DFT results

PET-MAD-S 1.6 (machine-learned potential) run on Sc2AgGa (space group P4/mmm), point defect Ge_Ga, 1 out of 8 finished: energy of substitution = -0.16 eV